Simulation summary

wurtzite CdSe (P63mc) with an Al-for-Cd substitution level of 2.78%, 4.9×10²⁰ per cm³, periodically repeated neutral impurity, at the pure host's r2SCAN+rVV10 lattice constants, SOC not included by LAK on r2SCAN geometries (remark: not checked against measurements) -> E$_{F}$ − E$_{C}$ (rigid-band approximation, undoped host at the same electron concentration) 1.016 eV, D(E$_{F}$) for rigid bands of the pure host at matched electron density 1.1e+21 per eV per cm³
InN (P63mc) with C on 1.39% of the In sites (4.5×10²⁰ cm⁻³), periodic array of neutral dopants, at the undoped r2SCAN lattice, site symmetry m, no spin-orbit coupling by LAK on r2SCAN geometries (remark: not checked against measurements) -> Fermi energy E$_{F}$ above the conduction-band minimum (CBM) 1.187 eV